TASK gives interstitial O near the interface of SiO2 on the polar faces of 4H-SiC (model 3) (0.3 Å into the 4H-SiC from interface 1, the Si face, (0001), of 4H-SiC against SiO2, bonded to 2 Si at charge 0, bonded to 2 Si at charge -2) (remark: one site in one model; the defect moves or rebonds away from this site; its depth differs with its charge; the same calculation in HSE06 missed its lab check) a transition level above valence band of 4H-SiC (0/-2) of 0.69 eV.